Simulation summary

Formula	Space group	Theory	Result
ordered Mg0.25Cd0.5Zn0.25Te	R3m, No. 160	hybrid DFT (HSE06)	calculated smallest direct gap 1.780 eV
GaAlNi	Amm2, No. 38	HSE12s	calculated energy band gap 0.00 eV
HfPt2S3Se3	Cm	r2SCAN+D3(BJ)	mean atomic volume 21.5 Å^3/atom
ordered AgHgPSe3.5S0.5	P1, No. 1	DFT (r2SCAN)	crystallographic density Dx 5.962 g/cm³; nearest-neighbor distance averaged over all atoms 2.319 Å; unit-cell edge length a 6.542 Å; b-axis lattice constant 6.744 Å; lattice constant c 7.978 Å; mean nearest-neighbor distance dNN(S) 2.063 Å
GaCu3	Pm-3m, No. 221	DFT-PBEsol	calculated energy band gap 0.00 eV
IrLiSSe	R3m, No. 160	vdW-DF2	formation enthalpy -0.59 eV/atom
CsLiMgO2	C2/m	DFT-PBEsol	lowest optical-branch frequency at the BZ center (negative for an imaginary mode) 34.62 1/cm
K3Sc3TeSe5	Cm	DFT-PBEsol	formation enthalpy -1.56 eV/atom